zinc-blende indium phosphide in F-43m, Se–P defect pair (Se_P–P_In), charge +1, C3v symmetry, atom: the defect's P, with 3 P as neighbours / r2SCAN / single-atom spring constant k_max along the stiffest direction with all other atoms clamped 9.99 eV/Å² / middle eigenvalue of the on-site force-constant matrix with all other atoms held fixed 9.99 eV/Å² / smallest eigenvalue of the on-site force-constant matrix with all other atoms held fixed 7.56 eV/Å²
densified non-crystalline SiO2, reaction Si-O + NH3 → Si-NH2 + H-O of one molecule with one Si-O bond, for one representative 1.62 Å Si–O bond, attacked Si coordinated by 4 O, leaving O by 2 Si, Si–O–Si angle 125° / transition-state theory on r2SCAN+rVV10 (remark: not checked against measurements; the glass is a bond-switching model; other bonds change too; may be several orders of magnitude too high; includes the molecule's move from another atom, where it may react more easily; a higher saddle may lie on the way; no tunnelling or back reaction) / common logarithm of the rate constant in s⁻¹ at T = 25 °C, given a molecule neighboring the bond -10.4
Ti(CH3)Cl3 adsorbed on Al-terminated Al3Ti(110) precovered with 10.0 Cl per nm², periodic surface cell of 1.4 square nanometres / r2SCAN+rVV10//rev-vdW-DF2 (remark: the same calculation in rev-vdW-DF2 missed its lab check on clean surfaces; the surface itself rearranges; an adsorbed state may be short-lived; the layer has a lower arrangement that the search missed; may include a further rebuilding of the surface; the clean surface was searched harder than the layer; it binds differently on the clean surface) / ΔΔE_ads vs. clean surface (positive = weaker binding) 1.89 eV
cubic indium oxide, Zn at the In position, 6-fold O-coordinated In site, mean distance 2.19 Å, total magnetic moment 2 μB for q = +1 and 1 μB for q = 0 / r2SCAN (remark: the same atoms are lower as another defect; this method missed its lab check) / charge-state transition level (+1/0) referenced to the VBM 0.00 eV / charge-state transition level (+1/0) under the CBM 1.66 eV
CH2CHN(CH2)CH2* → CH2CHNCH2* + CH2* on Al-terminated Ni2Al3(10-11) / rev-vdW-DF2 / transition-state N–C bond length for the bond being broken 2.25 Å / TS imaginary mode frequency with a frozen slab (absolute value) 387 1/cm / q_ads(TS), net Bader charge -2.00 e / ΔZPE‡ (forward) -0.15 eV
Nb2N in P-31m, Cr migration by the vacancy mechanism, on Nb's site, paired with a vacancy of Nb / r2SCAN (remark: this method missed its lab check) / activation energy for diffusion with a frozen-in vacancy concentration 2.55 eV
a-InGaZnO (In:Ga:Zn = 1:4:1), Ga atom (bonded to 5 O at 1.85 to 2.11 Å), defect-free, melt-quenched sample 5 / HSE06 on r2SCAN geometries (remark: such values missed their lab check; a learned potential made the glass) / quadrupole interaction constant C_Q of the ⁷¹Ga nucleus 14.1 MHz
gas-phase dissociative ionization e⁻ + CuCp(N2) → CuCp + N2⁺ + 2 e⁻ / CCSD(T)//ωB97X-D3(BJ) (remark: not checked against measurements; some of this molecule's thresholds have a large triples correction) / 0 K thermochemical limit for the reaction 16.79 eV
hexagonal La2O3 in P-3m1, interstitial Mn, with the pure elements as reservoirs / HSE06 (remark: a lower state may be missing; a hybrid suits this metal reservoir poorly; not checked against measurements) / ΔEf(q = -1) with the Fermi energy at the VBM 9.08 eV / ΔEf(q = -3) with the Fermi energy at the VBM 18.64 eV / ΔEf(q = -5) with the Fermi energy at the VBM 28.40 eV
a-InGaZnO (In:Ga:Zn = 2:1:2), In atom (bonded to 4 O; to 5 O without the defect; 2.46 Å from the defect) at an O vacancy with one H 2.2 Å away (charge -1; as H on metal; the missing O was bonded to 3 In and 1 Ga; the metals nearest to the vacant site are Ga at 1.6 Å, In at 2.2 Å, In at 2.5 Å, In at 2.5 Å and Ga at 3.4 Å) / r2SCAN (remark: not checked against measurements; a learned potential made the glass; it may ionize in a larger cell; metals trap two of the electrons, and in HSE06 such forms are almost never as stable as charge +1; without the cell's charged background, about 0.2 eV higher per unit of positive charge; with the core hole its sign may differ) / initial-state contribution to the In 1s binding energy shift from the average over In atoms in the defect-free film 0.42 eV / initial-state indium 1s core-electron binding energy minus that of the same atom without the defect 0.34 eV
4H-SiC in P63mc, Be on Si's site next to P on C's site, 4H polytype, charge -1, on the Si site with 4 C at 1.89 to 1.90 Å and the C site with 4 Si at 1.89 Å, atom: P with 1 Be at 2.05 Å and 3 Si at 2.14 Å, part of the defect / r2SCAN / net Bader charge on P in the ground state -1.99 e
Ir(cyclo[C(CH2)CHCHCHCH]) on O-precovered Ir(211), O coverage 3.7 nm⁻², periodic surface cell of 1.09 square nanometres / optB88-vdW//rev-vdW-DF2 (remark: the same calculation in rev-vdW-DF2 missed its lab check on clean surfaces) / E_f [reference phases: Ir(s), CH4(g), H2(g)] 4.92 eV
diffusion of the interstitial O along the (112)[1-10] symmetric tilt grain boundary in C11b WSi2 / r2SCAN (remark: not checked against measurements; some host atoms leave their sites in the lowest form) / migration barrier along [1-10] 0.97 eV / migration barrier along [11-1] 1.28 eV / migration barrier along the easiest direction, referenced to bulk 0.02 eV / migration barrier in the easiest direction minus the bulk's, plus the segregation energy -2.02 eV
hexagonal boron nitride, Mg–B defect pair (Mg_B–B_N), at the measured lattice, charge +1, atom: Mg with 5 N at 2.26 to 2.69 Å and 7 B at 2.30 to 2.68 Å, part of the defect / r2SCAN (remark: the vacancy's electrons may be shared out unevenly) / net Bader charge on Mg in the ground state 1.60 e
Ga-Zn-O in the amorphous phase (Ga:Zn at. ratio 2:1), O atom (neighbours Ga at 1.86 Å (which has 4 O), Ga at 1.87 Å (4 O), Ga at 1.91 Å (4 O)), defect-free, melt-quenched sample 7 / LAK ΔSCF on r2SCAN geometries (remark: not checked against measurements; a learned potential made the glass) / O 1s core-level shift (CLS) from the mean O binding energy in the pristine film 0.38 eV
isolated Ni adatom on strained Al(111) (in-plane εxx = εyy = −3%) / r2SCAN+rVV10 (remark: this method missed its lab check on metal adatoms) / E_ads (vs. isolated atom, negative = bound) -3.681 eV
1T-hafnium disulfide in P-3m1, Be at the Hf position / r2SCAN+rVV10 / d_min(Be–S), q = 0 2.09 Å / displacement of Be from the lattice site in charge state 0 0.95 Å / d_min(Be–S), q = -2 2.05 Å / displacement of Be from the lattice site in charge state -2 1.13 Å
amorphous InGaZnO4 with 6.9 OH per nm², reaction O-H* + O-TiCl3* → (O)2TiCl2* + HCl (later ligand exchange; following O-H* + TiCl4 → O-TiCl3* + HCl; the grafted Ti is bonded to one O and one OH of the surface), 1.16 nm² cell / r2SCAN+rVV10 (remark: one patch of a glass that a learned potential made; charges from the smooth valence density) / net Bader charge of the reacting O at the TS -1.27 e / net Bader charge of the reacting H at the TS 0.62 e / net Bader charge of the reacting Ti at the TS 2.14 e / net Bader charge of the reacting Cl at the TS -0.70 e
AlCl3 adsorbed on Al-terminated Al3Ta(110) precovered with 8.6 F per nm², periodic surface cell of 1.4 square nanometres / optB88-vdW//rev-vdW-DF2 (remark: the same calculation in rev-vdW-DF2 missed its lab check on clean surfaces; the surface itself rearranges; it binds differently on the clean surface) / ΔΔE_ads vs. clean surface (positive = weaker binding) 0.71 eV
CH2OH adsorbed on Ru(0001) precovered with 1.3 dmbd per nm², 1.59 nm² cell, dmbd: 2,3-dimethylbutadiene / RPBE//rev-vdW-DF2 (remark: the same calculation in rev-vdW-DF2 missed its lab check on clean surfaces) / formation energy relative to CH4(g), H2O(g) and H2(g) 1.87 eV
HfZrO4 in Pc, La on Hf's site next to interstitial H, polar orthorhombic phase, Hf and Zr in alternate (001) planes, charge 0, atom: O with 1 H at 0.98 Å, 1 Hf at 2.11 Å, 1 Zr at 2.28 Å and 1 La at 2.46 Å, 1.0 Å from the defect / r2SCAN ΔSCF (remark: such values missed their lab check) / ΔEB(O 1s) relative to the same site in the perfect lattice 2.19 eV / O 1s binding energy minus its site-averaged value in the defect-free lattice 1.97 eV / initial-state contribution to the O 1s core-level shift relative to the same site in the perfect crystal 1.46 eV / final-state contribution to the O 1s core-level shift relative to the same site in the perfect crystal 0.73 eV
tetragonal rutile tin dioxide, Mn at the Sn position, charge +1, spin 2, about C2v symmetry, nucleus: Sn with 6 O at 2.05 to 2.11 Å, 3.59 Å from the atom with the most spin, mean of 2 alike / PBEsol on HSE06 geometries (remark: the isotropic part lacks core polarization) / isotropic component of the tin-119 hyperfine tensor -16.0 MHz / A_dip(¹¹⁹Sn) (A∥ = A_iso + 2A_dip) -1.18 MHz
solid Fe(C5H4tBu)(P5), 12 formula units per primitive unit cell of the Pnma molecular crystal / rev-vdW-DF2 / average Fe–P bond length 2.366 Å / average Fe–C bond length 2.082 Å / shortest H···H contact between neighboring molecules 2.16 Å / closest approach of phosphorus and hydrogen atoms in different molecules 2.88 Å / shortest C···C contact between neighboring molecules 3.32 Å
water-only wet etch step on an oxidized Sn nitride surface (cluster Sn(OH)3-NHSn(OH)3, Sn-N bond hydrolyzed), neat H₂O, hydrolytic route, 3 added explicit H₂O / r2SCAN-D4/SMD//B3LYP-D4 (remark: this method missed its lab check; the metal has fewer neighbors than in many solids, so may react far more easily than its film; the metal may hold too few waters; ωB97M-V's barriers on metals are below measured ones; forms with a further bridge, which can be much lower, were left out) / ΔG‡ at 25 °C (maximum rise in G from the reactants or any prior minimum) 71.4 kJ mol⁻¹ / log10 of the reaction rate per bond in 1/s from the Eyring equation for pure water at 25 °C 0.3
rutile germanium dioxide in P4_2/mnm, Ir at the Ge position, most stable configuration of each charge state / DD-r2SCAN (remark: the supercell may bias an open shell's anisotropy; not checked against measurements) / dE_f/dε for biaxial strain in the (001) plane, tension positive, q = 0 -40 meV/% / strain derivative of the defect formation energy under uniaxial tension along [100], charge state 0 -10 meV/%
gas-phase protolysis of the aluminum complex Al(CH3CH(CH3)O)(CH3)2 by PH3 to give Al(CH3)2(PH2) + CH3CH(CH3)OH / transition-state theory with Eckart tunneling on PBE0-D3(BJ)//ωB97X-D3(BJ) (remark: the same calculation in ωB97M-V missed its lab check on rates) / log₁₀ of the rate coefficient in cm³ molecule⁻¹ s⁻¹ at 100 °C in the high-pressure limit -22.1 / log₁₀ of the rate coefficient in cm³ molecule⁻¹ s⁻¹ at 200 °C in the high-pressure limit -20.4 / log₁₀ of the rate coefficient in cm³ molecule⁻¹ s⁻¹ at 300 °C in the high-pressure limit -19.2 / log₁₀ of the rate coefficient in cm³ molecule⁻¹ s⁻¹ at 400 °C in the high-pressure limit -18.3
AlCl2* dissociating to AlCl* + Cl* on Al/Cu-terminated η2-CuAl(001) (b < c < a) / rev-vdW-DF2 (remark: this method puts whole depositions too far uphill) / reaction energy with each species adsorbed separately 0.00 eV
C on Ga's site with added H near the interface of Al2O3 on GaN(0001), 1.3 Å from the Al2O3/Ga-face GaN(0001) interface (interface 1), on the GaN side / HSE06 (remark: one site in one model; the passivant doesn't stay bonded at the defect; its depth differs with its charge) / net spin moment of the cell at charge +2 0.00 μ_B
Si-Si oxidation in Si(OH)3-Si(SiH3)(GeH3)2 (SiGe model cluster) by H2O2(aq), explicit solvation by 3 extra waters, 1 molar etchant, oxidation in more than one elementary step / r2SCAN-D4/SMD//B3LYP-D4 (remark: this method missed its lab check; the change with temperature is unreliable) / per-bond log10 TST rate (rate in s⁻¹) for 1 M etchant at T = 80 °C 2.9
oxygen-vacancy–sulfur complex near the interface of an amorphous HfO2 film on amorphous SiO2, at a depth of 1.2 Å in amorphous HfO2 from interface 1 / r2SCAN (remark: one site in one model; a metastable level in HSE06; the passivant doesn't stay bonded at the defect; the defect moves or rebonds away from this site; includes a wider rearrangement of the stack; an unsure charge correction; the same calculation in HSE06 missed its lab check) / +6/+5 CTL referenced to the VBM of amorphous HfO2 1.49 eV
Li on Zr's site in amorphous Ru50Zr50, mean over sites / RPBE on r2SCAN geometries (remark: not checked against measurements; a learned potential made the glass; only 1 site gave a value) / E_f of the substitutional defect relative to bulk Li and bulk Zr 1.60 eV
N at the Σ7 symmetric tilt GB with (321) boundary plane and [-111] rotation axis in fcc Cu, Γ = 1/0.96 atoms/nm² / r2SCAN (remark: not checked against measurements) / surface segregation energy from an interstitial site in bulk Cu, solute at its most stable site on either fracture surface (negative if bound) -1.08 eV